Simulation summary

crystal	case	method	remark	result
hydroxylated bixbyite In2O3(111) surface with a bridging OH density of 3.4 nm⁻²	reaction O-ZnMe* + H2O → O-Zn(OH)* + CH4 (co-reactant's ligand exchange; following O-H* + ZnMe2 → O-ZnMe* + CH4; the grafted Zn is bonded to one O and one OH of the surface), 1.78 nm² cell	transition-state theory on r²SCAN+rVV10	this method missed its lab check on barriers	log10(rate/s⁻¹) per free site from the gas at 1 Torr, 300 °C 0.0; log10(rate/s⁻¹) per free site from the gas at 1 Torr, 400 °C 0.3; common logarithm of the rate constant in s⁻¹ for the adsorbed reactant to cross the barrier at 100 °C -3.8; common logarithm of the rate constant in s⁻¹ for the adsorbed reactant to cross the barrier at 200 °C -0.3; common logarithm of the rate constant in s⁻¹ for the adsorbed reactant to cross the barrier at 300 °C 1.9; common logarithm of the rate constant in s⁻¹ for the adsorbed reactant to cross the barrier at 400 °C 3.5
(101)-oriented alpha-cristobalite SiO2 with a silanol number of 4.9 OH/nm2 (all single silanols)	reaction In-O-H* + AlMe3 → In-O-AlMe2* + CH4 (next cycle's ligand exchange; following O-H* + InMe3 → O-InMe2* + CH4 and then O-InMe2* + H2O → O-InMe(OH)* + CH4 and then O-InMe(OH)* + H2O → O-In(OH)2* + CH4; the grafted In is bonded to one O and one OH of the surface), 1.63 nm² cell	r²SCAN+rVV10	the starting surface has a lower form	slab HOMO energy vs. vacuum before reaction -7.62 eV; vacuum-referenced LUMO level of the slab prior to the reaction -2.60 eV; E_HOMO − E_vac of the slab after the reaction step with any gaseous product removed -6.08 eV; slab ε_LUMO referenced to the vacuum level (after the step, any evolved gas removed) -2.69 eV
SiOCN glass (H atomic fraction 11%, model stoichiometry Si40O40N18C10H14)	reaction Si-N + H2S → Si-SH + H-N of one molecule with one Si-N bond, at one 1.72 Å bond picked for a low transition state, with the attacked Si bonded to 1 O and 3 N, and the leaving N to 1 H and 2 Si at angles of 116° and 116° to the bond	r²SCAN+rVV10	barely checked against measurements; the glass is a bond-switching model; probably about 0.2 eV too low, to judge by coupled cluster on molecules; the attacked bond doesn't fully break	reaction barrier measured from the free molecule and the empty glass 0.14 eV; activation energy Ea from the lowest-energy pre-reaction state at the bond 0.68 eV
initially unpassivated ruthenium (10-10) surface with hydrogen adsorbed to an areal density of 17.4 atoms/nm²	0.92 nm² cell	r²SCAN+rVV10	from a provisional projection; r2SCAN+rVV10's magnetism here may be an artefact	pre-modification mean ICOHP of the Ru-Ru back bonds that survive, at surface Ru that becomes bonded to 2 added H -1.56 eV; mean ICOHP of the intact Ru–Ru back bonds after modification, for surface Ru bonded to 2 added H -1.48 eV